Simulation summary

When monoclinic Mn2Fe3Co2Pt (C2/m, No. 12) is calculated with LDA, the density of electronic states g(E) within roughly 0.2 eV on either side of the Fermi level is 0.721 states/eV per atom, the DOS spin polarization near E_F is 21.29 % and the maximum site-projected spin moment is 2.928 Bohr magnetons. We ran vdW-DF2 on monoclinic C (C2/m, No. 12) (+1% uniaxial strain along [100], other dimensions held) and found that its electron band mass is 0.47 m₀. Measurements on unstrained C (diamond, Fd-3m) find an electron mass of 0.386 m_e (single crystal, conductivity, time-resolved cyclotron resonance). When trigonal SiSn (P3m1, No. 156) (-2.25% biaxial strain in the (0001) plane) is calculated with B1WC, the calculated band gap E_g is 1.1 eV. We ran HSE06 on CsRb3Pt2Sb4 (Amm2) and found that its calculated band gap E_g is 1.2 eV.